DFT results

1. 2H-aluminum nitride, Zr–Sc defect pair (Zr_Al–Sc_Al), minimum-energy configuration at every charge state: DD-r²SCAN (remark: not checked against measurements) charge-state +1 relaxation volume, Fermi level pinned to the valence band edge 15.3 Å^3, relaxation volume ΔV_rel of the +1 charge state, Fermi energy at the conduction band edge 22.3 Å^3, slope of defect formation energy vs. (001) biaxial tensile strain, charge state +1, Fermi level at VBM -340 meV/%, minimum ∂E_form/∂ε over orientations, uniaxial tension along [100] with lateral relaxation, charge state +1, Fermi level at Ev -127 meV/%, formation energy change per unit tensile strain under [100] uniaxial stress, highest value over orientations, q = +1, EF at the valence band maximum -118 meV/%
2. the reaction Ru(dmbd)(CO)* → Ru(dmbd)* + CO* on Al/Ru-terminated RuAl(110), dmbd: 2,3-dimethylbutadiene: rev-vdW-DF2 length of the breaking Ru-C bond in the transition state 2.94 Å, magnitude of the TS imaginary frequency with the slab atoms held fixed 27 cm-1, total net Bader charge of the adsorbed species in the TS geometry -0.49 e, zero-point energy contribution to the forward activation barrier 0.00 eV
3. adsorbed Mn monomer on Ir(111) stretched biaxially by 3%: PBEsol (remark: not checked against measurements) hopping barrier along the easiest diffusion direction 0.271 eV
4. first saddle point along the Si–O bond-breaking path for Si(OH)F₂-OSiH₃ (SiO₂ cluster model) + H2O in the aqueous phase, 6 further explicit waters, in pure water, associative path; at this point: Si-O forms: B3LYP-D4/C-PCM interatomic distance r(Si-O) for the bond to the departing group 1.617 Å, absolute value of the imaginary frequency 157 cm-1, length of the forming Si–O bond 2.289 Å, angle between the forming bond and the leaving-group bond 83 degrees
5. reaction Si(OH)₃-Si(SiH₃)₃ + HF (Si-Si cleavage, aqueous, Si cluster model), extra explicit waters: 3, etchant: 1 M, mechanism: associative: PBE0-D3(BJ)/SMD//B3LYP-D4 (remark: this method missed its lab check) activation free energy at 25 °C (largest rise from the reactants or any earlier minimum) 55.1 kJ/mol, log10 of the Eyring rate constant per bond (s⁻¹) at 25 °C and 1 M etchant 3.1
6. reaction intermediate of GaH(CH₃)₂ + AlH₃ → GaH₂(CH₃) + AlH₂(CH₃) (ligand exchange, gas phase), in the singlet state, with the new bonds and those yet to be cleaved: ωB97X-D3(BJ) d(Al–C) for the bond formed by the reaction 2.11 Å, Mayer bond index of the Al-C bond that the reaction creates 0.64
7. a-SiO₂ (1.4 free OH nm⁻²), etch step (*O)2Si(OH)2 + H2O(g) → (*O)Si(OH)3 + *OH (H2O breaking the Si-O back bond, with a neighbouring group of the surface as the proton's relay; once the site has reacted with 1 H2O), initial d(Si-O) = 1.61, 1.62, 1.63, 1.63 Å at the reacting Si, 1.63 Å bond broken, cell area 1.45 nm²: HSE06-D3(BJ)//r²SCAN+rVV10 (remark: not checked against measurements; one patch of a glass that a learned potential made; one site of one small amorphous model; the surface is metastable, as it has a lower form) reactant adsorption energy (negative if bound) -0.58 eV, E_rxn (product minus isolated reactants) -0.19 eV, reaction energy ΔE at the best site identified (product minus isolated reactants) -0.42 eV
8. indium gallium zinc oxide [R3m], Si-on-In substitution, ordered approximant, net defect charge +1 e: r²SCAN + T-matrix (remark: not checked against measurements; the defect's scattering is probably a little low; a charged defect's resonance can depend on the cell's size; the real, disordered material conducts heat much less well) lowest resonance frequency of phonon scattering from scattering phase shifts, sharp and broad resonances alike 2.6 THz
9. OsSi [Pm-3m], free-standing 1.78 nm thick (111) film, 21 atomic layers, both faces Si-terminated, 300 K, current along [10-1]: PBEsol on rescaled r²SCAN geometries (remark: not checked against measurements) conductance per unit width in the ballistic limit 11.2 G₀/nm, ballistic conductance per unit area 0.488 ×10¹⁵ S/m², ballistic conductance per unit area relative to bulk 1.04, electrical conductivity normalized to the bulk value for the same constant relaxation time 0.701
10. Ge,Ce-codoped polar orthorhombic Hf₀.₅Zr₀.₅O₂ (Pca2₁) with 6.25% Ge and 6.25% Ce on the cation sites, zero stress, single Hf₁₄Zr₁₄Ge₂Ce₂O₆₄ SQS, homogeneous polarization switching via the tetragonal phase: PBEsol (remark: the same calculation in r2SCAN+rVV10 missed its lab check; probably an upper bound; real films switch at far lower fields) Ec (intrinsic, max. path slope, forward) 7.2 MV/cm, theoretical intrinsic coercivity from the steepest slope of the polarization-reversal path, backward 10.4 MV/cm
11. tetragonal STO, W-on-Ti substitution, spin-polarized, total moment 0 μB at charge state +2 and 1 μB at charge state +1: DD-r²SCAN (remark: depends on the cell's size; may include a distortion of the host itself; from an extrapolated curve; such barriers missed their lab check, and real ones can be far lower) height of the crossing point above the initial-state minimum in the configuration coordinate diagram, electron capture at q = +2 0.04 eV, Marcus barrier height for electron trapping at the defect with charge +2 0.06 eV
12. GaAlAs₂ (P-4m2) with a substitutional S concentration of 6.8×10²⁰/cm³ (3.12% of As lattice sites), ordered alloy, periodically repeated neutral dopants, lattice constants fixed at the undoped r2SCAN values, no SOC: r2SCAN (remark: not checked against measurements) dopant-induced VB edge shift (host-core reference) -0.073 eV, valence-band-edge spectral weight after doping 97 %, projection of the VBM state onto S 1.1 %, shift of the conduction band minimum on doping, referenced to the host atomic cores -0.080 eV, remaining spectral weight at the bottom of the conduction band 96 %, S contribution to the conduction band minimum 2.1 %